DFT results

According to HSE06, NbV<sub>5</sub>Ir<sub>2</sub> intermetallic (P-4m2, tetragonal) has a longitudinal sound velocity v<sub>l</sub> (polycrystalline) of 6.423 km s⁻¹, a transverse wave speed c<sub>T</sub> in a polycrystalline solid of 3.577 km s⁻¹ and an elastic Debye temperature θ<sub>D</sub> of 493.2 K.

At the PET-OMAD-S (machine-learned potential) level, Ca4Zn (I4/m) shows an elastic stiffness c11 of 22.52 GPa, an elastic stiffness c12 of 22.21 GPa, an elastic stiffness c13 of 15.06 GPa, an elastic stiffness c33 of 47.15 GPa and an elastic stiffness c44 of 13.01 GPa.

At the HISS level, Heusler TiCu<sub>2</sub>Al (-1.6% (001) biaxial strain) (remark: without LO-TO splitting) shows an ω<sub>max</sub>(Γ) of 313 cm^-1.

At the HSE06 level, HfMo<sub>2</sub>CN<sub>2</sub> (I4mm, tetragonal) shows a volume of 11 Å³/atom.

At the PET-OMat-S (machine-learned potential) level, the silver scandium germanide Ag<sub>2</sub>ScGe (P4/mmm, tetragonal) (remark: without LO-TO splitting) shows an ω<sub>max</sub>(Γ) of 215 cm^-1.

According to PET-MAD-S 1.6 (machine-learned potential), CdZn<sub>4</sub>Se<sub>3</sub>Te<sub>2</sub> (R3m, rhombohedral) has an elastic stiffness c44 of 20.01 GPa, a ν<sub>VRH</sub> of 0.298, a longitudinal sound velocity v<sub>l</sub> (polycrystalline) of 3.864 km s⁻¹, a transverse wave speed c<sub>T</sub> in a polycrystalline solid of 2.072 km s⁻¹ and an elastic Debye temperature θ<sub>D</sub> of 232.2 K.

At the r²SCAN+D3(BJ)-ATM level, the potassium calcium tantalum oxide KCa<sub>2</sub>TaO<sub>5</sub> (Immm, orthorhombic) shows a static relative permittivity of 21.

At the r²SCAN+rVV10 level, Co<sub>2</sub>Al<sub>2</sub>SiGe (Imma, orthorhombic) shows a N(E) within ~0.4 eV of E<sub>F</sub> of 0.338 states/eV per atom, a spin polarization ratio near the Fermi energy of 26.26 % and a max. atomic spin moment m<sub>s</sub> of 0.612 μ_B.